Within transition-state theory on r²SCAN+rVV10, the reaction Ru(tmm)(CO)3 → Ru(tmm)(CO)2* + CO* (Ru(tmm)(CO)3 = tricarbonyl(trimethylenemethane)ruthenium) at a full inhibitor layer of aniline (bound by aniline → C6H6N* + ½ H2; 3.5 per nm²) on W(110)-(2×1)-O (0.5 ML, threefold hollow sites) (supercell area 1.70 nm², p_gas = 10 Pa) (remark: not checked against measurements; from a constrained structure, not a true saddle; the final products' energy is unknown; with estimated vibrations) is found to have a log10 of the net turnover frequency in s⁻¹ at 150 °C, neglecting competing reactions of -46.4, a log10 of the net turnover frequency in s⁻¹ at 250 °C, neglecting competing reactions of -38.1 and a log10 of the net turnover frequency in s⁻¹ at 350 °C, neglecting competing reactions of -32.4. The reaction N-H* + HfCp(NMe2)3 → N-Hf(C5H5)(NMe2)2* + HNMe2 (HfCp(NMe2)3 = (cyclopentadienyl)tris(dimethylamido)hafnium) on (0001) surface of β-Si₃N₄ bearing 6.0 Si-H bonds and 6.0 NH groups per square nanometer (supercell area 1.50 nm², p_gas = 10 Pa) was studied in transition-state theory on rev-vdW-DF2//r²SCAN+rVV10 (remark: this method missed its lab check on sticking probabilities), where its log10 of the net turnover frequency in s⁻¹ at 150 °C, neglecting competing reactions equals -18.6, its log10 of the net turnover frequency in s⁻¹ at 250 °C, neglecting competing reactions equals -16.1, its log10 of the net turnover frequency in s⁻¹ at 350 °C, neglecting competing reactions equals -14.4 and its log10 of the net turnover frequency in s⁻¹ at 450 °C, neglecting competing reactions equals -13.2. Within transition-state theory on optB88-vdW//r²SCAN+rVV10, the reaction O-H* + AlHMe2 → O-AlHMe* + CH4 (AlHMe2 = hydridodimethylaluminium) at a full inhibitor layer of (dimethylamino)trimethylsilane (bound by SiMe3(NMe2) + H* → SiC3H9* + C2H7N; 0.7 per nm²) on methylated amorphous SiO2 (a model of SiOCH), with 2.8 Si-CH3 and 1.4 OH per nm² (1.45 nm² cell, gas at 10 Pa) (remark: not checked against measurements; one patch of a glass that a learned potential made; the slab may have a lower form; with estimated vibrations) is found to have a log10 of the net turnover frequency in s⁻¹ at 150 °C, neglecting competing reactions of -8.2, a log10 of the net turnover frequency in s⁻¹ at 250 °C, neglecting competing reactions of -6.9 and a log10 of the net turnover frequency in s⁻¹ at 350 °C, neglecting competing reactions of -6.1. Within transition-state theory on r²SCAN+rVV10, the reaction MoCl5 → MoCl4* + Cl* on amorphous HfO2 with 6.7 F per nm² (1.19 nm² cell, gas at 10 Pa) (remark: this method missed its lab check on sticking probabilities; a lower path may exist; one patch of a glass that a learned potential made; the product can fall back, so it assumes a further step that takes 1 s; the slab has a lower form) is found to have a log10 of the net turnover frequency in s⁻¹ at 150 °C, neglecting competing reactions of 4.2, a log10 of the net turnover frequency in s⁻¹ at 250 °C, neglecting competing reactions of 4.0, a log10 of the net turnover frequency in s⁻¹ at 350 °C, neglecting competing reactions of 3.3 and a log10 of the net turnover frequency in s⁻¹ at 450 °C, neglecting competing reactions of 1.2. Within transition-state theory on r²SCAN+rVV10, the reaction [C9H15N2]* + HfCl4 → Cl* + [C9H15N2]HfCl3* at a full inhibitor layer of 1,3-diisopropylimidazol-2-ylidene (bound by IiPr → C9H15N2* + ½ H2; 1.9 per nm²) on bare (0001) face of ruthenium (supercell area 1.57 nm², p_gas = 10 Pa) (remark: not checked against measurements; with estimated vibrations) is found to have a log10 of the net turnover frequency in s⁻¹ at 150 °C, neglecting competing reactions of -17.8, a log10 of the net turnover frequency in s⁻¹ at 250 °C, neglecting competing reactions of -14.5 and a log10 of the net turnover frequency in s⁻¹ at 350 °C, neglecting competing reactions of -12.5. The reaction Ru(tmm)(CO)3 → Ru(tmm)(CO)2* + CO (Ru(tmm)(CO)3 = tricarbonyl(trimethylenemethane)ruthenium) at a full inhibitor layer of butanethiol (bound by BuSH + NH2* → C4H9S* + NH3; 3.4 per nm²), less one molecule per cell, on NH₂- and H-passivated Si(100)-(2×1) with one of each on every dimer and the NH₂ groups lined up on a single side of the row (supercell area 1.18 nm², p_gas = 10 Pa) was studied in transition-state theory on r²SCAN+rVV10 (remark: not checked against measurements; an unconfirmed saddle; the separated products may be too high; with estimated vibrations), where its log10 of the net turnover frequency in s⁻¹ at 150 °C, neglecting competing reactions equals -16.6, its log10 of the net turnover frequency in s⁻¹ at 250 °C, neglecting competing reactions equals -13.4 and its log10 of the net turnover frequency in s⁻¹ at 350 °C, neglecting competing reactions equals -11.2. Within transition-state theory on rev-vdW-DF2//r²SCAN+rVV10, the reaction C8H11O3Si* + H* → C8H12O3Si at a full inhibitor layer of trimethoxy(phenyl)silane (bound by SiPh(OMe)3 + H* → SiC8H11O2* + CH4O; 1.8 per nm²) on amorphous Al2O3 with 7.2 OH per nm² (1.11 nm² cell) (remark: r2SCAN+rVV10 missed its lab check on layers' densities and losses; one patch of a glass that a learned potential made; the slab has a lower form) is found to have a log10 of the net turnover frequency in s⁻¹ at 150 °C, neglecting competing reactions of 0.6, a log10 of the net turnover frequency in s⁻¹ at 250 °C, neglecting competing reactions of 4.4, a log10 of the net turnover frequency in s⁻¹ at 350 °C, neglecting competing reactions of 7.0 and a log10 of the net turnover frequency in s⁻¹ at 450 °C, neglecting competing reactions of 8.8. The reaction Ru(tmm)(CO)3 → Ru(tmm)(CO)2* + CO* (Ru(tmm)(CO)3 = tricarbonyl(trimethylenemethane)ruthenium) on Mo(110)-(2×1)-O (0.5 ML, threefold hollow sites) (supercell area 1.12 nm², p_gas = 10 Pa) was studied in transition-state theory on optB88-vdW//r²SCAN+rVV10 (remark: r2SCAN+rVV10 missed its lab check on sticking probabilities; a lower, reacted state exists; the product can fall back, so it assumes a further step that takes 1 s), where its log10 of the net turnover frequency in s⁻¹ at 150 °C, neglecting competing reactions equals -5.2, its log10 of the net turnover frequency in s⁻¹ at 250 °C, neglecting competing reactions equals -7.2, its log10 of the net turnover frequency in s⁻¹ at 350 °C, neglecting competing reactions equals -8.4 and its log10 of the net turnover frequency in s⁻¹ at 450 °C, neglecting competing reactions equals -9.4. Within transition-state theory on r²SCAN+rVV10, the reaction Mo(CO)6 → Mo(CO)5* + CO* at a full inhibitor layer of butanethiol (bound by BuSH → C4H9S* + ½ H2; 5.6 per nm²) on bare TiN(100) (1.78 nm² cell, gas at 10 Pa) (remark: not checked against measurements; from a constrained structure, not a true saddle; its electronic state is in doubt; the final products' energy is unknown; the reference layer relaxed to a lower form; with estimated vibrations) is found to have a log10 of the net turnover frequency in s⁻¹ at 150 °C, neglecting competing reactions of -58.8, a log10 of the net turnover frequency in s⁻¹ at 250 °C, neglecting competing reactions of -48.0 and a log10 of the net turnover frequency in s⁻¹ at 350 °C, neglecting competing reactions of -40.5. The reaction [C2H3O2]* + Ru(EtCp)(dmpd) → dmpd* + [C2H3O2]Ru(EtCp)* (Ru(EtCp)(dmpd) = (2,4-dimethylpentadienyl)(ethylcyclopentadienyl)ruthenium) at a full inhibitor layer of acetic acid (bound by AcOH → C2H3O2* + ½ H2; 6.7 per nm²) on bare (111) face of copper (supercell area 1.48 nm², p_gas = 10 Pa) was studied in transition-state theory on rev-vdW-DF2//r²SCAN+rVV10 (remark: not checked against measurements; a surface atom is drawn up, over an unknown barrier; from a constrained structure, not a true saddle; the final products' energy is unknown; with estimated vibrations), where its log10 of the net turnover frequency in s⁻¹ at 150 °C, neglecting competing reactions equals -48.0, its log10 of the net turnover frequency in s⁻¹ at 250 °C, neglecting competing reactions equals -39.0 and its log10 of the net turnover frequency in s⁻¹ at 350 °C, neglecting competing reactions equals -32.9. The reaction O-[C5H13O2Si]* + MoCl5 → O-MoCl4* + [C5H13O2Si]Cl at a full inhibitor layer of trimethoxy(propyl)silane (bound by Si(nPr)(OMe)3 + H* → SiC5H13O2* + CH4O; 1.6 per nm²) on a-Ta₂O₅ with a surface OH coverage of 4.7 per nm² (supercell area 1.27 nm², p_gas = 10 Pa) was studied in transition-state theory on optB88-vdW//r²SCAN+rVV10 (remark: not checked against measurements; an unconfirmed saddle; one patch of a glass that a learned potential made; the slab has a lower form; with estimated vibrations), where its log10 of the net turnover frequency in s⁻¹ at 250 °C, neglecting competing reactions equals -5.4, its log10 of the net turnover frequency in s⁻¹ at 400 °C, neglecting competing reactions equals -4.3 and its log10 of the net turnover frequency in s⁻¹ at 550 °C, neglecting competing reactions equals -3.6. Within transition-state theory on r²SCAN+rVV10, the reaction Hf(NMe2)4 → C8H23HfN4* + H* (by C-H scission; Hf(NMe2)4 = tetrakis(dimethylamido)hafnium) at a full inhibitor layer of butanethiol (bound by BuSH + OH* → C4H9S* + H2O; 3.8 per nm²), less one molecule per cell, on native-oxide model for ruthenium consisting of a disordered RuO₂ layer on Ru(0001) with 3.8 OH per square nanometre (supercell area 1.57 nm², p_gas = 10 Pa) (remark: not checked against measurements; an unconfirmed saddle; its electronic state is in doubt; one patch of a glass that a learned potential made; the product can fall back, so it assumes a further step that takes 1 s; the reference layer relaxed to a lower form; with estimated vibrations) is found to have a log10 of the net turnover frequency in s⁻¹ at 150 °C, neglecting competing reactions of -13.1, a log10 of the net turnover frequency in s⁻¹ at 250 °C, neglecting competing reactions of -14.1 and a log10 of the net turnover frequency in s⁻¹ at 350 °C, neglecting competing reactions of -14.7.